Computed values

Calculations on SiSn (No. 160) with PBEsol yield a lattice parameter along the a axis of 4.213 Å and a unit-cell edge length c of 41.85 Å. With LDA, we obtain for Sb substituting for Cd in CdO (Fm-3m) (1 in 16) a lattice parameter along the a axis of 4.672 Å, an average distance from the dopant site to its 6 nearest neighbors of 2.312 Å and a relative variation of the volume per atom of 2.087 %. With LDA, we obtain for Sn substituting for In in InAlO3 (No. 155) (12.5% Sn) a lattice parameter along the a axis of 5.171 Å, a unit-cell edge length c of 13.50 Å, an average distance from the dopant site to its 6 nearest neighbors of 2.121 Å and a relative variation of the volume per atom of 0.878 %. With LDA, we obtain for Si2CO6 (No. 5) a lattice parameter along the a axis of 7.462 Å, a lattice constant b of 4.789 Å and a unit-cell edge length c of 5.031 Å.